Simulation summary

Si–O bond cleavage in Si(OH)₂F-OSiH₃ (a cluster model of SiO₂) by HF₂⁻ in aqueous solution, 3 further explicit waters, etchant at 1 mol/L, associative path by r2SCAN-D4/SMD//B3LYP-D4 (remark: this method missed its lab check) -> Gibbs energy of the reactant complex relative to the separated reactants (25 °C) -0.2 kJ/mol, Gibbs energy of the first transition state relative to the separated reactants (Si-F forms, 25 °C) 19.5 kJ/mol, Gibbs energy of the intermediate relative to the separated reactants (adduct, 25 °C) -1.7 kJ/mol, Gibbs energy of the second transition state relative to the separated reactants (Si-O breaks and H transfer, 25 °C) 30.8 kJ/mol, Gibbs energy of the product complex relative to the separated reactants (25 °C) -2.9 kJ/mol
amorphous 5:1:6 indium-gallium-zinc oxide, O atom (bonded to 4 In; 2.27 Å from the defect) at an O vacancy holding one H (charge -1; as H on metal; the missing O was bonded to 4 In; nearest metals In at 1.7 Å, In at 2.2 Å, In at 2.3 Å, In at 2.6 Å and In at 3.7 Å) by DFT (r2SCAN) (remark: not checked against measurements; a learned potential made the glass; it may ionize in a larger cell; metals trap two of the electrons, and in HSE06 such forms are almost never as stable as charge +1; without the cell's charged background, about 0.2 eV higher per unit of positive charge; with the core hole its sign may differ) -> initial-state O 1s binding-energy shift (relative to its element's mean in the defect-free film) 0.39 eV, initial-state O 1s binding-energy shift (relative to the same atom without the defect) 0.36 eV